First-principles data

Task: estimate the r2SCAN+U result for Ni₂SiO₅ (P-1, No. 2).
Answer: density 4.08 g/cm³ and energy above competing phases 23 meV/atom

Task: estimate the DFT-r2SCAN result for V₄MnNiIrSn (Pmm2, No. 25).
Answer: density 9.18 g/cm³, energy above competing phases 155 meV/atom, cohesive energy 4.85 eV/atom and states at Fermi level 0.78 per eV per atom

Task: estimate the DFT-r2SCAN result for Nb₇Ge₃ (P2₁/m, No. 11).
Answer: density 8.37 g/cm³, energy above competing phases 5 meV/atom, cohesive energy 6.12 eV/atom and states at Fermi level 0.46 per eV per atom

Task: estimate the DFT-r2SCAN result for Cs₉(CN)₂I₇ (P2/m, No. 10).
Answer: density 4.20 g/cm³, energy above competing phases 36 meV/atom and cohesive energy 3.34 eV/atom